r²SCAN predicts that Pt2TaS4Te2 (C2/m, No. 12) ((001)-plane biaxial strain: +3%) has a volume of 25 Å³/atom.
OFR2 gives HfTi5C4 (P3m1) (at 16 GPa) a volume of 12 Å³/atom.
MACE-MPA-0 (machine-learned potential) predicts that Ga6Zn6Cr (C2/m, No. 12) has a volume of 16 Å³/atom.
MACE-MPA-0 (machine-learned potential) gives InAgTeSe (C2, No. 5) a volume of 32 Å³/atom.
r²SCAN gives CuNiSrSi (P63mc, No. 186) (+1.6% uniaxial strain parallel to [11-20]) a volume of 19 Å³/atom.
r²SCAN gives Pb2InPd9 (P-3m1, No. 164) a volume of 17 Å³/atom.
HSE03+SOC gives La3AuN3 (P4/mmm) (+0.75% uniaxial strain along [100]) a volume of 18 Å³/atom.
rev-vdW-DF2 gives W2SnS8 (P-3m1, No. 164) a volume of 26 Å³/atom.